Q: What does DFT (r2SCAN) give for Au on Ga's site in zinc-blende GaAs [F-43m]?
A: The distance from the Au atom to its nearest neighbour, As (charge -1) is 2.47 Å, the displacement of the Au atom from the lattice site (charge -1) is 0.06 Å, the distance from the Au atom to its nearest neighbour, As (charge -2) is 2.46 Å and the displacement of the Au atom from the lattice site (charge -2) is 0.09 Å.

Task: estimate the DD-RSH-CAM result for an Au_In center in InAs.
Answer: distance from the Au atom to its nearest neighbour, As (charge 0) 2.51 Å, displacement of the Au atom from the lattice site (charge 0) 0.07 Å, distance from the Au atom to its nearest neighbour, As (charge -1) 2.52 Å and displacement of the Au atom from the lattice site (charge -1) 0.00 Å